crystal & space group & functional & result \\
\hline
AuZnAg2F6 & P-1 & r2SCAN meta-GGA & mean Ag Bader volume 18.1 Å^3; mean Zn Bader volume 8.3 Å^3; mean Au Bader volume 17.9 Å^3; mean F Bader volume 12.3 Å^3 \\
Rh5ScY2Si2 & P4/mbm & r2SCAN meta-GGA & mean Y Bader volume 14.0 Å^3; mean Sc Bader volume 10.9 Å^3; mean Rh Bader volume 21.3 Å^3; mean Si Bader volume 11.0 Å^3 \\
PdSc3O & I4/mcm & r2SCAN meta-GGA & mean Sc Bader volume 11.7 Å^3; mean Pd Bader volume 34.7 Å^3; mean O Bader volume 12.0 Å^3 \\
YSrIO6 & P-31c & r2SCAN meta-GGA & mean Sr Bader volume 18.0 Å^3; mean Y Bader volume 13.1 Å^3; mean I Bader volume 8.4 Å^3; mean O Bader volume 16.4 Å^3 \\